## Co impurity at the Σ9 (221)[1-10] symmetric tilt grain boundary in face-centered cubic Cu, one solute atom per 0.77 nm²
r2SCAN results
remark: not checked against measurements
energy change on moving the solute from a substitutional site in bulk Cu to its most stable site on either fracture surface: 0.00 eV

## Sn at the Cu(111)/Ta-terminated rock-salt TaN(111) coincidence interface, one solute atom per 0.72 nm², matched at 13:9 surface cells, rotated by 13.9°, TaN strained by -2.3% and -2.3%
r2SCAN results
remark: not checked against measurements; an idealized interface, with no sites tried inside the TaN; the partner has distorted; the conductor would break within itself first
solute free-surface segregation energy, Cu fracture surface vs bulk Cu substitutional site (negative if favourable): -1.51 eV

## P at the Cu/β-Si3N4 coincidence phase boundary, (111) plane of Cu against (0001) plane of β-Si3N4, one solute atom per 0.50 nm², matched at 9:1 surface cells, rotated by 0°, Si3N4 strained by -0.3% and -0.3%
r2SCAN results
remark: not checked against measurements; an idealized interface, with no sites tried inside the Si3N4; may not be fully relaxed; the conductor would break within itself first; the fracture surfaces are metastable; includes a transfer of charge that parted faces wouldn't have
E_seg^FS, solute from a bulk substitutional site in Cu to the Si3N4 fracture surface (negative = binding): -0.36 eV

## P at the Cu(111)‖3C-SiC(111) coincidence interface, SiC being Si-terminated, one solute atom per 0.72 nm², matched at 13:9 surface cells, rotated by 13.9°, SiC strained by -1.4% and -1.4%
r2SCAN results
remark: not checked against measurements; an idealized interface, with no sites tried inside the SiC; the conductor would break within itself first
solute free-surface segregation energy, Cu fracture surface vs bulk Cu substitutional site (negative if favourable): -1.00 eV

## aluminum at the coincidence-lattice interface of copper (111) with the nitrogen-terminated (111) face of TiN, one solute atom per 0.66 nm², matched at 4:3 surface cells, rotated by 30°, TiN strained by -2.4% and -2.4%
r2SCAN results
remark: not checked against measurements; an idealized interface, with no sites tried inside the TiN; may not be fully relaxed
solute free-surface segregation energy, Cu fracture surface vs bulk Cu substitutional site (negative if favourable): -0.17 eV